* titanium gallium carbide (Ti₃GaC) in P4/mbm, no. 127: r²SCAN interband ε2 (0.5 eV) 22, interband ε2 (0.75 eV) 26, interband ε2 (1 eV) 22, interband ε2 (1.25 eV) 20, interband ε2 (1.5 eV) 18, interband ε2 (2 eV) 20
* Sr₅Tl₃ intermetallic in I4/mcm, no. 140: r²SCAN elastic constant (C11) 34.9 GPa, elastic constant (C12) 18.6 GPa, elastic constant (C13) 18.4 GPa, elastic constant (C33) 26.5 GPa, elastic constant (C44) 14.5 GPa, elastic constant (C66) 20.1 GPa
* Zr5CuIn4 in P4/mmm: r²SCAN reflectance (450 nm) 45 %, reflectance (550 nm) 47 %, reflectance (633 nm) 47 %, reflectance (650 nm) 48 %
* Ba₃Ga₂Al₄ intermetallic in C2/m, no. 12: r²SCAN electrons per atom (filled shells, Al 3p) 2.5, band centre from the Fermi level (filled shells, Al 3p) -2.17 eV
* CdTa(BF4)F6 in P21/c: r²SCAN hole mass (at 3° from the normal to the ab plane) 26 m_e, hole mass (along b) 26 m_e
* potassium tin fluoride (K₂SnF₄) in Fdd2, no. 43: r²SCAN mean electron mass 1.20 electron masses
* Ba₄GeI₄ in C2/m, no. 12: r2SCAN+rVV10 distance to the next valence band 0.21 eV
* CsAg2SnCl8 in P-1: r2SCAN+rVV10 mean Bader charge (Cs) 0.89 e, mean Bader charge (Ag) 0.73 e, mean Bader charge (Sn) 2.14 e, mean Bader charge (Cl) -0.56 e
* Th₂OsInPb intermetallic in P2₁/m, no. 11: r²SCAN absorption of a small sphere in water (400 to 700 nm) 14 μm²/μm³, absorption of a small sphere in water (700 to 1350 nm) 4.0 μm²/μm³
* MgCo2In5 in P42/m: r²SCAN (remark: metallic, and in good metals electrons carry most of the heat) bulk over shear modulus 1.66, longitudinal sound speed 4.46 km/s, transverse sound speed 2.58 km/s, mean sound speed 2.86 km/s, Debye temperature 314 K, minimum lattice thermal conductivity 0.72 W/(m K)
* titanium aluminum nitride (Ti₃AlN) in C2/m, no. 12: r²SCAN plasma frequency 2.01 eV, rms Fermi velocity 2.30 ×10⁵ m/s, resistivity times mean free path 29.8 ×10⁻¹⁶ Ω m², lowest plasma frequency 1.75 eV, highest plasma frequency 2.30 eV, resistivity times mean free path along best axis 24.2 ×10⁻¹⁶ Ω m²
* magnesium cobalt silicide (Mg₂Co₃Si) in R-3m, no. 166: r²SCAN mean Bader basin volume (Mg) 5.5 Å³, mean Bader basin volume (Co) 16.9 Å³, mean Bader basin volume (Si) 17.8 Å³